[GLLB-SC] AlNbO4 in Imm2, +3% biaxial strain in the (001) plane: hole mass (harmonic mean over directions) = 4.252 m_e
[PBEsol] AlGaO₆Y₂ in Cm (remark: doubtful): hole mass (harmonic mean over directions) = 1.855 m_e
[LDA] 2H-PbI2 in P-3m1, -3.6% biaxial strain in the (0001) plane, other dimensions held: hole mass (harmonic mean over directions) = 0.405 m_e
[r2SCAN] PbBeSSe in P63mc: hole mass (harmonic mean over directions) = 0.367 m_e
[WC] Ga₂N₅Sc₃ in R-3m: hole mass (harmonic mean over directions) = 0.636 m_e
[PBEsol] C₇Si₆Sn in R3m, +2% equibiaxial strain in (0001): hole mass (harmonic mean over directions) = 0.626 m_e, energy relative to the unstrained cell = 13.86 meV/atom, mean in-plane stress, positive in tension = 9.704 GPa
[mBJ] BaO₆PbTi₂ in P4/mmm (remark: doubtful): hole mass (harmonic mean over directions) = 0.996 m_e
[r2SCAN+D3(BJ)] Sn2SSe3 in P-3m1, +1% biaxial strain in the (0001) plane: hole mass (harmonic mean over directions) = 0.872 m_e, energy relative to the unstrained cell = 2.097 meV/atom, mean in-plane stress, positive in tension = 1.326 GPa
[LDA] Al₂AsP in R3m: hole mass (harmonic mean over directions) = 0.276 m_e
[WC] O₂Si in Ima2, -1.6% equibiaxial strain in (001) (remark: doubtful): hole mass (harmonic mean over directions) = 3.435 m_e
[PBE] hexagonal O₃W in P6/mmm (remark: doubtful): hole mass (harmonic mean over directions) = 1.941 m_e
[PBEsol] KO₄ScSi in P6₃: hole mass (harmonic mean over directions) = 2.700 m_e